Simulation summary

formula & space group & case & method & result \\
\hline
CaPtSb & Pnma, #62 & - & DFT-r2SCAN & density of electronic states g(E) within roughly 0.4 eV on either side of the Fermi level 0.367 states/eV per atom \\
HgSbP & P3m1 & - & GAM & density of electronic states g(E) within roughly 0.4 eV on either side of the Fermi level 0.293 states/eV per atom \\
MoVS$_{3}$Te & P-6m2, #187 & - & r2SCAN+D3(BJ) & density of electronic states g(E) within roughly 0.4 eV on either side of the Fermi level 0.326 states/eV per atom; spin polarisation near the Fermi level -26.07 %; largest local magnetic moment (spin contribution) 0.970 μ_B \\
Ni3InSn5 & P6/mmm & neutral N interstitial, 27-atom cell & HSEsol & density of electronic states g(E) within roughly 0.4 eV on either side of the Fermi level 0.394 states/eV per atom \\
B1 indium phosphide & - & point defect Ni$_\text{In}$, 1 in every 16 substituted & DFT-r2SCAN & density of electronic states g(E) within roughly 0.4 eV on either side of the Fermi level 0.406 states/eV per atom \\
Pt8Bi & C2/m & - & DFT-r2SCAN & density of electronic states g(E) within roughly 0.4 eV on either side of the Fermi level 1.014 states/eV per atom \\
Ba2PtCuSb2 & P-6m2 & Ge substituting for Sb (next to 3 Pt), 1 in 8 & BLYP & density of electronic states g(E) within roughly 0.4 eV on either side of the Fermi level 0.384 states/eV per atom \\
La3BiSe2 & P-3m1 & I substituting for Se, 1 in 8 & DFT-r2SCAN & density of electronic states g(E) within roughly 0.4 eV on either side of the Fermi level 0.516 states/eV per atom \\
La$_{5}$GeSe$_{4}$ & I4/m, #87 & neutral point defect Ge$_\text{Se}$, 30-atom simulation cell & HISS & density of electronic states g(E) within roughly 0.4 eV on either side of the Fermi level 0.326 states/eV per atom \\
Mg2NiAl3 & P63/mmc & Ca substituting for Mg, 25% Ca & DFT-HSE06 & density of electronic states g(E) within roughly 0.4 eV on either side of the Fermi level 0.283 states/eV per atom \\
AlB2-type yttrium diboride & - & point defect Pb$_\text{Y}$, 1 in every 8 substituted & r2SCAN+SOC & density of electronic states g(E) within roughly 0.4 eV on either side of the Fermi level 0.300 states/eV per atom \\
Mg$_{2}$AuIn & P4/mmm, #123 & point defect Ca$_\text{Mg}$, 1 in every 16 substituted & DFT-r2SCAN & density of electronic states g(E) within roughly 0.4 eV on either side of the Fermi level 0.329 states/eV per atom \\